CaTh2Sc (space group R-3m) | DFT-r2SCAN | volume: 31.7 Å³ per atom
Be3WN4 (space group Pmc21) | AFQMC on cohesion (against r²SCAN) | correction by AFQMC to the cohesive energy: -0.01 eV per atom
PtAu2CrO6 (space group Pn-3) | r²SCAN+U (remark: the magnetic order is undecided) | largest atomic moment: 2.44 μB | magnetisation: 0.00 T | lead of parallel spins over the best other order: 0.0 meV per magnetic atom
Ba2La2NiAs4 (space group Ibam) | DFT-r2SCAN | net magnetic moment: 0.00 μB per atom
Zn2HfO4 (space group Pc) | DFT-r2SCAN | net magnetic moment: 0.00 μB per atom
Co3Pt2O7 (space group P-3c1) | DFT-r2SCAN | bulk modulus: 216 GPa
Pb5Ti6SnO18 (space group Pmm2) | r²SCAN+rVV10 | bulk modulus: 82 GPa
MgBeSiC2 (space group P3m1) | DFT-HSE06 | theoretical band gap: 2.19 eV
Ni3VO5 (space group Pca21) | r²SCAN+U | formation energy: -1.63 eV per atom
CaSeO4 (space group I41/a) | DFT-r2SCAN | shear modulus: 43 GPa | Young's modulus: 111 GPa
Co5SiP2 (space group I-4m2) | r²SCAN+rVV10 | volume: 12.4 Å³ per atom
LiTiVC14S4 (space group P1) | DFT-r2SCAN | bulk modulus: 90 GPa
AlGe4 (space group Pmma) | DFT-r2SCAN | formation energy: 0.03 eV per atom
CuNi2CrO6 (space group P21/m) | r²SCAN+U | states at Fermi level: 0.042 per eV per atom
FeGeS2 (space group C2/c) | r²SCAN+rVV10 | largest atomic moment: 3.17 μB | magnetisation: 0.00 T | lead of parallel spins over the best other order: -160 meV per magnetic atom
Ba2ZrMoO6 (space group P4/mmm) | r²SCAN+U | density: 6.51 g/cm³ | energy above competing phases: 5 meV/atom